Simulation summary

- Mg4STe3 (Pmn21): M11 computed widest band gap in the vicinity of the Fermi level 7.715 eV, computed energy gap between occupied and unoccupied states 7.715 eV